Within GGA-PBEsol, selenium incorporated on the phosphorus sublattice (3-fold site) in hexagonal NiPV (space group P-62m) (1/9 substitution) is found to have a substitution energy E_sub of 1.9 eV.

Within r²SCAN+rVV10, the (001) surface of tetragonal O6Ta2Ti (space group P42/mnm) (17.8 Å thick film) (remark: doubtful: it includes the strain energy of another functional's geometry) is found to have a specific surface energy of 1.8 J m⁻².